Computed values

Task: estimate the rev-vdW-DF2 result for an ordered monolayer of the sulfonic acid C6H6O3S (R-SO3H → RSO3* + H*, R = phenyl, H* on a surface anion) on bare (001) surface of the monoclinic polymorph of HfO₂ (Γ = 3.79 molecules nm⁻², 2/cell).
Answer: mean count of surface attachment bonds 3 per molecule and average length of the bonds between the molecule's oxygen and surface hafnium 2.37 angstrom